DFT results

Calculations on the reaction Si-H* + Hf(MeCp)2Me2 → Si-Me* + HfH(MeCp)2Me (Hf(MeCp)2Me2 = dimethylbis(methylcyclopentadienyl)hafnium) on H/Si(100)-(2×1) at one H per dimer atom (1.18 nm² cell, gas at 10 Pa) with transition-state theory on rev-vdW-DF2//r²SCAN+rVV10 (remark: this method missed its lab check on sticking probabilities; crowded by its periodic images; with estimated vibrations) yield a log10 of the rate constant of the reaction from the adsorbed state in s⁻¹ (250 °C) of 0.5.
With BEEF-vdW on rescaled rev-vdW-DF2 geometries, we obtain for substitutional Ta on one Si site 2.5 Å below the Si-terminated (112) surface of tetragonal MoSi₂ (remark: the same calculation in rev-vdW-DF2 missed its lab check on pure metals) a substitution energy (Ta taken from solid Ta, Si returned to solid Si) of 1.25 eV and a segregation energy (from the like site 4.4 Å deep, negative if this site is favored) of -0.35 eV.
With PBEsol (partly with r²SCAN force constants) + T-matrix and Boltzmann transport, we obtain for a W_C center in cubic diamond (C) (neutral, 2 unpaired electrons, 1e20 defects/cm³) (remark: the same calculation in r2SCAN missed its lab check; leaves out scattering by the defect's spin or reorientation; from a small supercell, whose images affect the defect strongly) a reduction of the lattice thermal conductivity at 300 K of 83 % and an added thermal resistivity at 300 K of 2.1 m K/kW.
With r²SCAN-D4//PBE0-D3(BJ), we obtain for the gas-phase reaction InEt2(hmds) + H2O → InEt2(OH) + SiMe3(NHSiMe3) (hmds: bis(trimethylsilyl)amido) (remark: not checked against measurements) a reaction enthalpy at 298 K of -5.5 kJ/mol.
Calculations on O-covered Al(100) at a coverage of 12.6 O atoms/nm², starting from the clean surface (1.27 nm² cell) with r²SCAN+rVV10 (remark: a rebuilt layer, which a real surface needn't reach) yield a mean Bader charge before the modification (surface Al bonded to 2 O of the added atoms) of 0.00 e, a mean Bader charge after the modification (surface Al bonded to 2 O of the added atoms) of 1.49 e, a mean length of the intact back bonds to Al before the modification (surface Al bonded to 2 O of the added atoms) of 2.831 Å and a mean length of the intact back bonds to Al after the modification (surface Al bonded to 2 O of the added atoms) of 2.921 Å.
With LAK on r²SCAN geometries, we obtain for a Zn atom (bonded to 5 O; 3.42 Å from the defect) at interstitial H (charge -1; as H on metal; nearest metals In at 1.9 Å, In at 2.0 Å, Zn at 3.3 Å, Zn at 3.3 Å and Ga at 3.3 Å) in amorphous InGaZnO₄ (remark: such values missed their lab check; a learned potential made the glass; usually not the lowest form at this charge) a quadrupole coupling C_Q of ⁶⁷Zn of 20.7 MHz.
With CCSD(T)//ωB97X-D3(BJ), we obtain for bond scission in a free SiCl(OSiH₃) molecule to form SiCl and SiH₃O (remark: not checked against measurements) a bond dissociation energy at 0 K of 5.54 eV.
With rev-vdW-DF2, we obtain for the band of the symmetric Ge-H stretch of GeH3 bonded to Ge (one mode per cell) at the reacting site before the step GeH3* → GeH* + H2(g) (at two bonded surface atoms (Ge-GeH3 and Ge-H)) on otherwise hydrogen-covered germanium (110) face (1.4 nm² cell) a mean length of the stretching bonds of 1.544 Å.
Calculations on the gas-phase reaction Hf(CH3O)3Cp + cyclo[CH2SiH2CH2SiH2] → Hf(CH2SiH2CH2SiH2OCH3)(CH3O)2Cp (second reactant: a molecular model of a carbosilane ring of two Si; surface modeled: a low-k organosilicate) with transition-state theory with Eckart tunneling on PW6B95-D3(BJ)//ωB97X-D3(BJ) (remark: not checked against measurements) yield a log10 of the rate constant in cm³ molecule⁻¹ s⁻¹ (100 °C, high-pressure limit) of -23.4, a log10 of the rate constant in cm³ molecule⁻¹ s⁻¹ (200 °C, high-pressure limit) of -22.1, a log10 of the rate constant in cm³ molecule⁻¹ s⁻¹ (300 °C, high-pressure limit) of -21.2 and a log10 of the rate constant in cm³ molecule⁻¹ s⁻¹ (400 °C, high-pressure limit) of -20.5.
With r²SCAN+rVV10, we obtain for the reaction Si-O + HF → Si-F + H-O of one molecule with one Si-O bond in borosilicate glass (Si₃₀B₈O₇₂ model, Si:B = 15:4) (at one 1.63 Å bond picked as typical, with the attacked Si bonded to 4 O, and the leaving O to 2 Si at an angle of 124° to the bond) (remark: barely checked against measurements; the glass is a bond-switching model; probably about 0.2 eV too low, to judge by coupled cluster on molecules; the highest of 2 saddles) a transition-state energy (relative to the free gas and the empty glass) of 0.93 eV and an activation barrier (from the molecule's lowest state beside the bond) of 1.36 eV.
With PBEsol + a Boltzmann size-effect model, we obtain for D022-TiGa₃ [I4/mmm] (averaged over orientations, single crystal with fully diffuse surfaces) (remark: not checked against measurements; its bulk resistivity comes from a calculation that missed its lab check) a thin-film resistivity at 295 K (5 nm thick) of 24.7 μΩ cm, a thin-film resistivity at 295 K (10 nm thick) of 18.3 μΩ cm, a thin-film resistivity at 295 K (20 nm thick) of 14.8 μΩ cm and a thin-film resistivity at 295 K (50 nm thick) of 12.7 μΩ cm.
With HSE06//r²SCAN+rVV10, we obtain for the removal of one surface atom as AlF3(g) on F-containing a-Al₂O₃ with 7.2 HF/nm² adsorbed (rearranged structure) (1.11 nm² cell) (remark: not checked against measurements; a rebuilt layer, which a real surface needn't reach; an upper bound; one patch of a glass that a learned potential made) a removal energy (at the easiest site found, with any ligands taken from the surface) of 3.17 eV.
Calculations on the reaction Al* + F* + Hhfac(g) → Al(hfac)* + HF(g) at a top Al atom (originally bonded to 4 F and 2 O) on amorphous AlOF (in a rebuilt form of the surface, 1.39 nm² cell) with RPBE//r²SCAN+rVV10 (remark: not checked against measurements; a state may be metastable; one site of one small amorphous model) yield a reaction energy of the ligand's uptake of 0.79 eV.
With scalar-relativistic LDA, we obtain for an isolated neutral O–Y atom pair (lowest electronic state found, relative to the separate atoms) (remark: not checked against measurements) an interaction energy (0.15 Å apart) of 10294.6 eV, an interaction energy (0.2 Å apart) of 6026.6 eV, an interaction energy (0.25 Å apart) of 3846.1 eV, an interaction energy (0.3 Å apart) of 2532.1 eV, an interaction energy (0.35 Å apart) of 1723.0 eV and an interaction energy (0.4 Å apart) of 1211.1 eV.
With r²SCAN+rVV10, we obtain for the reaction As-Se + H2O → As-OH + H-Se of one molecule with one As-Se bond in a-As₂Se₃ (at one 2.52 Å bond picked for a low transition state, with the attacked As bonded to 3 Se, and the leaving Se to 2 As at an angle of 87° to the bond, at the transition state) (remark: a learned potential made the glass) an imaginary wavenumber with the rest of the glass held still of 648 cm-1, a distance from the attacked As to the leaving Se of 3.20 Å, a distance from the attacked As to the molecule's O of 1.92 Å, a distance from the molecule's O to the transferred H of 1.35 Å and a distance from the leaving Se to the transferred H of 1.66 Å.
With PBE0-D3(BJ)/SMD//B3LYP-D4 with no outer waters, we obtain for the aqueous conversion of [Ag(C3H4N2)(H2O)3]⁺ (roughly tetrahedral, singlet, ligand bound by 1 ring N, protonated at ring N) to [Ag(C3H4N2)(H2O)2]⁺ (T-shaped, singlet, ligand bound by 1 ring N, protonated at ring N) (balanced by liquid water; ligand, in any protonation state: pyrazole) (remark: not checked against measurements) a standard Gibbs energy change at 25 °C of -10.3 kJ/mol.
With PBE0-D3(BJ)//ωB97X-D3(BJ), we obtain for the capture of a free electron by vapor-phase Ru(CO)(PH₃) with dissociation to Ru(CO)⁻ + PH₃ (remark: not checked against measurements; a ground state's spin is unsure) a thermochemical threshold energy at 0 K of 0.32 eV.
Calculations on interstitial O in amorphous In-Ga-Zn oxide (In:Ga:Zn = 1:3:2) (mean over sites) with HSE06 (relaxed in HSE06) (remark: a learned potential made the glass; not checked against measurements, and a related check on crystals missed; the RPA puts such levels lower in energy) yield a transition level below conduction band (0/-2) of 1.32 eV.
Calculations on a top Zn atom (originally bonded to 5 F) carrying 1 hfac (the surface has 1 F fewer) on ZnF₂(110) surface (1.65 nm² cell) with r²SCAN+rVV10 yield a Bader charge of the Zn atom of 1.54 e, a total Bader charge of the ligands of -0.76 e, an outward displacement of the Zn atom of 0.12 Å, a length of the Zn atom's shortest bond to the surface of 2.01 Å and a number of the Zn atom's remaining bonds to the surface of 5.
With HSE06 hybrid DFT, we obtain for a P_Se center in cadmoselite (CdSe) a distance from the P atom to its nearest neighbour, Se (charge +3) of 2.32 Å, a displacement of the P atom from the lattice site (charge +3) of 2.32 Å, a distance from the P atom to its nearest neighbour, Se (charge +1) of 2.35 Å, a displacement of the P atom from the lattice site (charge +1) of 0.98 Å, a distance from the P atom to its nearest neighbour, Cd (charge 0) of 2.51 Å and a displacement of the P atom from the lattice site (charge 0) of 0.06 Å.
With HSE06 on r²SCAN geometries, we obtain for a Ga atom (bonded to 4 O; 3.13 Å from the defect) at an O vacancy holding one H (charge +1; as H on metal; the missing O was bonded to 1 In and 2 Ga; nearest metals Ga at 1.7 Å, In at 2.0 Å, Ga at 2.8 Å, Ga at 2.9 Å and Ga at 3.3 Å) in amorphous phase of In-Ga-Zn-O with 2:3:1 cation stoichiometry (remark: such values missed their lab check; a learned potential made the glass) a quadrupole coupling C_Q of ⁷¹Ga of -23.2 MHz.
With LC-ωPBE-D3(BJ)/SMD//B3LYP-D4, we obtain for the Si(GeH₃)₂(OH)-H + CH3CO3H reaction in water (Si-H bond oxidation, SiGe cluster model) (3 further explicit waters, etchant at 1 mol/L, multistep oxidation) (remark: this method missed its lab check) a Gibbs energy barrier at 25 °C (largest rise from the reactants or any minimum reached first) of 117.1 kJ/mol and a log10 of the Eyring rate per bond in s⁻¹ (25 °C, 1 mol/L of etchant) of -7.7.
Calculations on the reaction CH3OH* → CH3O* + H* on Co(0001) with rev-vdW-DF2 (remark: this method missed its lab check) yield an activation barrier from the adsorbed reactant of 0.79 eV and an energy of the transition state relative to the gas-phase reactant of 0.22 eV.
With rev-vdW-DF2, we obtain for the band of the Al-N stretch of NH2 bonded to Al (mixed with the rock of NH2 bonded to Al; motion of the slab's own bonds; the higher in wavenumber of 2 such; one mode per cell) at the reacting site before the step N-H* + MoO2Cl2 → N-MoO2Cl* + HCl on AlN(10-10), with one NH2 on each top Al and one H on each top N (0.9 nm² cell) a harmonic wavenumber of 745 cm-1.
With rev-vdW-DF2, we obtain for CH₃CC(a) → CH₂CC(a) + H(a) on the W(110) facet (remark: not checked against measurements) a reaction energy (each species adsorbed separately) of 0.13 eV.
Calculations on a Hf atom (in Cl2Hf; bonded to 2 Cl, and to 3 N of the surface) of reacted HfCl4 (split into Cl2Hf (on N and Si) and 2 × Cl (on Si)) on bare β-Si3N4(10-10) (coverage 0.76 per nm²) with HSE06 ΔSCF on r²SCAN+rVV10 geometries (remark: not checked against measurements; other products may be lower; less sure, as electrons probably drifted into a level that the hole pulls down; less sure for a transition metal in a compound) yield a core-level Hf 4f7/2 binding-energy shift (relative to Hf bonded to 4 Cl in gaseous HfCl4) of -1.27 eV.
Calculations on the reaction Ti(CH3)2Cp2(g) + 2 SiCl4(g) + 8 H2(g) → TiSi2(s) + 6 C2H4(g) + 8 HCl(g) with r²SCAN+rVV10//rev-vdW-DF2 (remark: this method missed its lab check, putting depositions too far uphill) yield an electronic reaction energy of 7.57 eV, a reaction free energy with each gas at 1 bar (200 °C) of 4.96 eV, a reaction free energy with each gas at 1 bar (300 °C) of 4.32 eV and a reaction free energy with each gas at 1 bar (400 °C) of 3.71 eV.
Calculations on hexafluoroacetylacetone (enol) adsorbed on amorphous SiO2 with 4.1 Si-CH3 per nm² (coverage 0.69 per nm², intact) with rev-vdW-DF2//r²SCAN+rVV10 (remark: not checked against measurements; one small patch, and a learned potential made the glass; at best metastable, as a reacted form is lower in r2SCAN+rVV10) yield an adsorption energy (negative if bound) of -0.50 eV.
Calculations on cleavage fracture on (210) planes in Cu [Fm-3m] (cut between atomic planes 0.80 Å apart) with r2SCAN meta-GGA yield a rigid separation energy (at a rigid opening of 1.4 Å) of 2.550 J/m², a rigid separation energy (at a rigid opening of 1.9 Å) of 3.150 J/m², a rigid separation energy (at a rigid opening of 2.6 Å) of 3.608 J/m², a rigid separation energy (at a rigid opening of 3.6 Å) of 3.855 J/m² and a rigid separation energy (rigidly separated, far apart) of 3.939 J/m².
Calculations on a V_P center in zinc-blende InP (net spin 1 μB at charge 0 and 0 μB at charge -1) with r2SCAN meta-GGA (remark: one charge is never the lowest (negative U); such values missed their lab check) yield a relaxation energy (charge 0, from the geometry of charge -1) of 0.30 eV, a Huang Rhys factor (charge 0, from the geometry of charge -1) of 33, an effective phonon energy (charge 0, along the 0/-1 configuration coordinate) of 8 meV, a relaxation energy (charge -1, from the geometry of charge 0) of 0.39 eV, a Huang Rhys factor (charge -1, from the geometry of charge 0) of 32 and an effective phonon energy (charge -1, along the 0/-1 configuration coordinate) of 12 meV.
With harmonic transition-state theory on optB88-vdW//rev-vdW-DF2, we obtain for the reaction CH3CHCHC* → CH2CHCHC* + H* on Co/Si-terminated CoSi(100) (remark: the same calculation in rev-vdW-DF2 missed its lab check on barriers) a log10 of the forward rate constant in s⁻¹ (200 °C) of 2.2, a log10 of the forward rate constant in s⁻¹ (300 °C) of 4.0, a log10 of the forward rate constant in s⁻¹ (400 °C) of 5.3 and a log10 of the backward rate constant in s⁻¹ (300 °C, per site at unit coverages) of 6.9.
With ωB97M-V/SMD//B3LYP-D4, we obtain for Ge–Si bond cleavage in GeH₃-SiH₃ (a cluster model of SiGe) by HF in aqueous solution (3 further explicit waters, etchant at 1 mol/L, direct path with no adduct) (remark: this method missed its lab check; ωB97M-V's barriers for Ge and SiGe are far above those from measured etch rates) a gas-phase electronic part of the Gibbs energy barrier at 25 °C of 208.2 kJ/mol, a continuum solvation part of the Gibbs energy barrier at 25 °C of -70.2 kJ/mol, a zero-point part of the Gibbs energy barrier at 25 °C of -6.8 kJ/mol, a thermal enthalpy part of the Gibbs energy barrier at 25 °C of 5.0 kJ/mol and an entropic (-TΔS) part of the Gibbs energy barrier at 25 °C of 33.5 kJ/mol.